* half-Heusler TiCoAs in F-43m, no. 216: LDA bulk modulus K 195 GPa
* YNi3Al4 in Im-3m, no. 229: PET-OMAD-S (machine-learned potential) maximum zone-centre phonon frequency ω_max of the modelled cell 427.3 cm⁻¹
* CsPbSb in P6_3mc, no. 186: AM05 formation energy from the elements -0.3 eV per atom
* Sc2HfCdC in P4/mmm, no. 123: GGA-PBEsol (remark: without LO-TO splitting) top zone-centre optical mode 485 cm⁻¹
* In2Al2PAs3 in P-4m2, no. 115: GGA-PBEsol (remark: without LO-TO splitting) top zone-centre optical mode 366 cm⁻¹
* In4PAs2Sb in R3m, no. 160: PET-OMAD-S (machine-learned potential) volume per atom 29 Å^3/atom
* MgZrCo in Cmcm, at 3 GPa: EAM (force field) (remark: doubtful: it relaxed to a cell whose proportions differ from the given one's by over 8%; without LO-TO splitting) top zone-centre optical mode 360 cm⁻¹
* Mg2Si2As3P in C2, no. 5: SCAN+rVV10 calculated bandgap energy 1.5 eV
* VRuFe4 in F-43m, no. 216, on the lattice of TaRuFe4: MACE-MPA-0 (machine-learned potential) lowest ω_opt(Γ) (< 0 if imaginary) 106.5 cm⁻¹
* MnPdCuGe2 in I-4m2: N12 magnetic moment per atom 0.7 Bohr magnetons per atom
* rock-salt CaSe in Fm-3m: HSE calculated bandgap energy 3.0 eV [experimental value: band gap = 3.85 eV (NaCl type, single crystal, 2 K, indirect, X conduction band to Gamma valence band)]
* AuNi2Zn in I-4m2: r²SCAN volume per atom 13 Å^3/atom